Simulation summary

According to HSE06, BeRuSi [Fmm2] has a theoretical band gap of 0.5 eV. At the HSE06 level, Ca_Sn in orthorhombic Cd₂SnO₄ (1 in 4) shows a theoretical widest gap near the Fermi level of 1.772 eV and a theoretical gap between filled and empty levels of 0.000 eV.